Calculated properties

DFT-PBE run on PdCuSi3Ge in R3m, #160 (remark: doubtful: the cell and its end members may not have kept one structure) finished: mixing energy relative to PdCuSi4 and PdCuGe4 in the R-3m structure = 18.51 meV per atom
DFT-PBE run on GaAlNP in P3m1, #156, (11-20) surface plane, d_slab = 5.3 Å finished: average nearest-neighbor distance ⟨dNN⟩ = 1.985 Å, film thickness measured between the outermost atomic centers = 4.337 Å, shortest interatomic distance = 1.808 Å
DFT-r2SCAN run on rutile TiO2 in P4_2/mnm, #136, (001) surface plane, d_slab = 4.4 Å (remark: doubtful: it includes the strain energy of another functional's geometry) finished: specific surface energy = 2.26 J/m^2 [measured: TiO2 (rutile, P42/mnm): mean surface energy 2.2 J/m² (anhydrous surface)]
PBE+D4 run on CdAs, (010) surface slab, with a thickness of about 8 Å finished: EA = 3.73 eV
SevenNet-l3i5 (machine-learned potential) run on Cd2HfZrO6 in R3, neutral Cd vacancy (site 1 of 2), 30-atom cell, from the pure elements finished: defect formation energy = 4.15 eV
PBE+D3(BJ) run on HfSnTe3S in Pm, #6, neutral vacancy on the Te sublattice (site 3 of 3), 24-atom supercell finished: electronic density of states near the Fermi level (within about 0.4 eV) = 0.318 states/eV per atom
PBEsol+D3(BJ) run on NaLiGeTeO6 in R3, #146 (remark: doubtful) finished: hole effective mass (harmonic mean over directions) = 4.681 m_0
DFT-PBEsol run on Ti2N2O in Cc, #9 finished: min. optical phonon freq. at Γ (imag. as negative) = 180.6 cm⁻¹, ε∞ (isotropic average) = 12.12, n∞ (orientational average) = 3.482